Crystal, Space group, Case, Method, Remark, Nuclear quadrupole coupling constant of ¹⁷O [MHz], net unpaired spin inside the atomic Voronoi polyhedron [electrons]
monoclinic hafnium oxide, -, "carbon–carbon defect pair (C_O–C_O), charge +1, spin 1/2, on the O site with 3 Hf at a mean 2.08 Å and the O site with 3 Hf at a mean 2.08 Å, about C1 symmetry, nucleus: O with 4 Hf at 2.13 to 2.30 Å, 2.73 Å from the atom with the most spin", r2SCAN on HSE06 geometries, -, -0.91, 0.017
quartz (silica), P3221, "arsenic dopant on a silicon site, charge 0, spin 1/2, about C2 symmetry, nucleus: O with 1 Si at 1.62 Å and 1 As at 1.82 Å, 1.82 Å from the atom with the most spin, mean of 2 alike", r2SCAN on HSE06 geometries, this charge is never the stable one, -5.82, 0.231